First-principles data

amorphous SiO2/HfO2 with an oxide layer of Tb by DFT (r2SCAN) (remark: a learned potential made the glass) → ΔV_T -0.387 V, Δt (thickness added to the stack) 2.63 Å, energy relative to the crystalline oxide, normalised per cation -0.078 eV
a-SiO2/(Sc,Y)O_x/a-HfO2 (Sc:Y = 50:50 in the interlayer) by DFT (r2SCAN) (remark: a learned potential made the glass) → ΔV_T -0.287 V, Δt (thickness added to the stack) 2.34 Å, energy relative to the crystalline oxide, normalised per cation 0.103 eV
a-SiO2/(Ta,B)O_x/a-HfO2 (Ta:B = 75:25 in the interlayer) by DFT (r2SCAN) (remark: a learned potential made the glass) → ΔV_T -0.189 V, Δt (thickness added to the stack) 3.08 Å, energy relative to the crystalline oxide, normalised per cation 0.179 eV
a-SiO2/(Ti,Y)O_x/a-HfO2 (Ti:Y = 75:25 in the interlayer) by DFT (r2SCAN) (remark: a learned potential made the glass) → ΔV_T -0.105 V, Δt (thickness added to the stack) 2.47 Å, energy relative to the crystalline oxide, normalised per cation 0.044 eV
a-SiO2/(Ca,Mo)O_x/a-HfO2 (Ca:Mo = 50:50 in the interlayer) by DFT (r2SCAN) (remark: a learned potential made the glass) → ΔV_T -0.517 V, Δt (thickness added to the stack) 3.27 Å, energy relative to the crystalline oxide, normalised per cation -0.599 eV
amorphous SiO2/HfO2 with an oxide layer of 75% Sc and 25% Mg by DFT (r2SCAN) (remark: a learned potential made the glass) → ΔV_T -0.183 V, Δt (thickness added to the stack) 1.97 Å, energy relative to the crystalline oxide, normalised per cation 0.240 eV